Computed values

crystal  symmetry  theory  calculated band gap [eV]
Ba2Zn3Ga  Pmm2  DFT-HSE06  0.00